Simulation summary

interface between PtSi and Si(111), with Li segregated at the interface by r²SCAN with HSE06 band edges (remark: this method failed a lab check: a barrier's change on adding atoms) → electron barrier 0.655 eV, hole barrier 0.464 eV
ZnTe(110) covered by TiSe2(0001) by r²SCAN+rVV10 with HSE06 band edges (remark: this method failed a lab check: a barrier's change between two metals on one substrate) → electron barrier 1.92 eV, hole barrier 0.118 eV